Simulation summary

gas-phase redistribution reaction SiH2(CH3)2 + SiH4 → 2 SiH3CH3 by transition-state theory with Eckart tunneling on PBE0-D3(BJ)//ωB97X-D3(BJ) (remark: not checked against measurements) → base-10 logarithm of the limiting high-pressure rate constant k_∞ in cm³ molecule⁻¹ s⁻¹ at 100 °C -51.9, base-10 logarithm of the limiting high-pressure rate constant k_∞ in cm³ molecule⁻¹ s⁻¹ at 200 °C -43.7, base-10 logarithm of the limiting high-pressure rate constant k_∞ in cm³ molecule⁻¹ s⁻¹ at 300 °C -38.4, base-10 logarithm of the limiting high-pressure rate constant k_∞ in cm³ molecule⁻¹ s⁻¹ at 400 °C -34.6
CoSi2 (cobalt disilicide) in No. 225, vacancy-mediated migration of palladium, starting from Pd on Si's site and a vacancy of Si, whose lowest pair has Pd moved to Co's site by r²SCAN (remark: not checked against measurements; a structure wasn't relaxed in its final electronic state; the host rearranges differently round the pair and the lone vacancy) → E_b(solute–vacancy), with E_b > 0 for attraction 0.90 eV
gaseous W(CO)4(py)⁻, doublet, anion of: tetracarbonyl(pyridine)tungsten by ωB97X-D3(BJ) → Hirshfeld spin density on the pyridine ligand 0.88
diamond(100)-(2×1), with one H on each dimer atom, band of the C-H stretch of CH bonded to three C (16 modes per cell), 1.0 nm² cell by rev-vdW-DF2 → average length of the bonds undergoing the stretching vibration 1.106 Å
zinc-blende silicon carbide, magnesium-on-silicon substitution, 3C polytype, charge +1, spin 3/2, about Td symmetry, nucleus: Si with 4 C at 1.86 to 1.89 Å, 1.86 Å from the atom with the most spin, mean of 12 alike by HSE (remark: the isotropic part lacks core polarization) → isotropic hyperfine interaction with the ²⁹Si nucleus 8.59 MHz, anisotropic part b of the silicon-29 hyperfine interaction (where A∥ = a + 2b) -0.40 MHz
SrF2 in Fm-3m, fluorite-type structure, in tension along [100], other stresses relaxed by r²SCAN (remark: past the first instability in r2SCAN) → ΔV/V_0 at 47.5% tensile strain 42.5 %, ΔV/V_0 at 50% tensile strain 46.7 %, ΔV/V_0 at 52.5% tensile strain 51.1 %, ΔV/V_0 at 55% tensile strain 55.7 %, ΔV/V_0 at 57.5% tensile strain 60.4 %, ΔV/V_0 at 60% tensile strain 65.4 %
5-fold site on the ScF3(100) surface, reaction Sc(tfac)2* + F* + Htfac(g) → Sc(tfac)3* + HF(g) (tfac = trifluoroacetylacetonate) at a top Sc atom (originally bonded to 5 F), 1.62 nm² cell by ωB97M-V//r2SCAN+rVV10 (remark: not checked against measurements; a state may be metastable; crowded by its periodic images; includes a rearrangement of the surface) → reaction energy of the ligand uptake step 1.35 eV
uncharged 180° domain wall in a CuInP2S6-type monolayer of CuAlP2Se6, started between two rows of mobile ions, two walls per 4 cells by GGA-PBEsol (remark: not checked against measurements; the wall may be at a saddle, and functionals differ widely) → DW energy E_DW (negative if the striped state is preferred) -15.32 meV/Å, wall width from the steepest gradient between rows 4.9 Å, maximum polar displacement between domain walls normalized to the single-domain value 1.13
SiO2(0001) (α-quartz, bare, siloxane termination), reaction ZrCl4 → ZrCl3* + Cl* (dissociative adsorption), 1.44 nm² cell by transition-state theory on r2SCAN+rVV10 (remark: this method missed its lab check on barriers; may be largely strain) → log10(k/s⁻¹) from the adsorbed state at 300 °C -22.3, log10(k/s⁻¹) from the adsorbed state at 400 °C -17.2
zinc-blende ZnTe, chlorine-on-tellurium substitution, net spin 1 μB at charge 0 and 0 μB at charge -1 by r2SCAN + one-dimensional multiphonon theory with HSE06 coupling (remark: one charge is never the lowest (negative U); one vibration describes it poorly; from an extrapolated curve; other routes probably dominate; such values missed their lab check badly, and real capture can be far faster) → direct MPE hole capture cross section at 300 K (initial charge -1) 7.3e-18 cm²
the reaction SiH2Cl2* → SiH2Cl* + Cl* on Si-terminated Mo3Si(110) precovered with 3.7 N(CH3)2 per nm², 1.35 nm² cell by harmonic transition-state theory on optB88-vdW//rev-vdW-DF2 (remark: the same calculation in rev-vdW-DF2 missed its lab check on clean surfaces' barriers; the layer rearranges into a higher form than its reference, and a lower one may exist; the search may have missed a lower arrangement of the layer) → log10 k_fwd (s⁻¹) at 200 °C 8.0, log10 k_fwd (s⁻¹) at 300 °C 8.8, log10 k_fwd (s⁻¹) at 400 °C 9.4, log10 of the backward rate constant in site⁻¹ s⁻¹ at 300 °C and unit coverages 7.8, decadic logarithm of the reactive sticking coefficient at 300 °C in the absence of blocking by the layer 0.0
the aqueous cleavage of the Si-O bond of SiF3-OAs(OH)2 (a cluster model of arsenic-doped oxide) by water (helped by H3PO4), 3 further explicit waters, etchant at 1 mol/L, associative path by r2SCAN-D4/SMD//B3LYP-D4 (remark: this method missed its lab check) → Gibbs free energy of the reactant complex relative to the separated reactants at 25 °C 10.8 kJ mol⁻¹